DFT results

At the r²SCAN level, Mo at the coincidence interface of Ir(111) with N-terminated wurtzite AlN(000-1) (most stable site, one solute atom per 0.77 nm², matched at 4:3 surface cells, rotated by 30°, AlN strained by 1% and 1%) (remark: an idealized interface, with no sites tried inside the AlN) shows a shortest Mo-Ir distance from the solute of 2.61 Å, a Bader charge on the Mo solute atom of 1.24 e, a Hirshfeld magnetic moment on the Mo solute atom of 0.00 Bohr magnetons and a site volume of the Mo solute from Voronoi tessellation of 13.9 Å^3.